First-principles data

When Cu2Au7Zn3 (space group P-62m) is calculated with PBEsol (remark: doubtful: it includes the strain energy of another functional's geometry), the energy of mixing from Cu3Zn and Au3Zn in the P-6m2 structure is 6.024 meV/atom.